Calculated properties

## hexagonal Br2HLu [P6_3/mmc]
HSE06+D3 results
remark: without LO-TO splitting
highest Γ-point phonon frequency: 1173 cm^-1

## Ti2N [R-3m]
SOGGA results
remark: without LO-TO splitting
highest Γ-point phonon frequency: 644 cm^-1

## rhombohedral Co4Nb3Zn [R-3m]
r2SCAN meta-GGA results
remark: without LO-TO splitting
highest Γ-point phonon frequency: 240 cm^-1

## orthorhombic O6PbSnTi2 [Amm2], +2.4% biaxial strain in the (001) plane
DFT (PBEsol) results
remark: without LO-TO splitting
highest Γ-point phonon frequency: 813 cm^-1